{"formula": "defect chalcopyrite cadmium gallium selenide", "sg": "I-4", "case": "-1% biaxial strain in the (001) plane", "xc": "revTPSS", "harmonic mean of the directional hole effective masses [m_0]": 0.317}
{"formula": "SrPbTi2O6", "sg": "I-42m", "case": "+0.5% biaxial strain in the (001) plane", "xc": "PBE", "remark": "doubtful", "harmonic mean of the directional hole effective masses [m_0]": 1.093}
{"formula": "CdMnSe2", "sg": "Cm", "case": "+1.5% uniaxial strain along [001]", "xc": "r²SCAN", "remark": "doubtful", "harmonic mean of the directional hole effective masses [m_0]": 0.452}
{"formula": "wurtzite MgTe", "sg": "P63mc", "xc": "r²SCAN", "harmonic mean of the directional hole effective masses [m_0]": 0.512}